Simulation summary

Compound  Space group  Theory  Result
monoclinic Co3AgBa2F12  C2/m  r2SCAN+U  spontaneous magnetization 0.092 T
rhombohedral NpCsCl6  R-3m  r2SCAN+U  Cs 5p electron count per atom (filled states) 6.0; mean energy of the filled cesium 5p states measured from the valence band edge -6.12 eV; Np 6d electron count per atom (filled states) 2.4; Np 5f electron count per atom (filled states) 3.7; mean energy of the filled neptunium 5f states measured from the valence band edge -1.19 eV; Cl 3p electron count per atom (filled states) 5.3
orthorhombic NdLiP4N8  Pnma  r²SCAN  C44 98.9 GPa; C55 118 GPa; C66 80.2 GPa
tetragonal Pd2BaGe2  P4/nmm  r²SCAN  intraband plasma frequency 4.46 eV; root mean square (RMS) electron velocity on the Fermi surface 5.57 ×10⁵ m/s; product of resistivity and mean free path 14.3 ×10⁻¹⁶ Ω m²; smallest principal plasma frequency 2.51 eV; largest intraband plasma frequency 5.16 eV; best-axis ρλ 10.6 ×10⁻¹⁶ Ω m²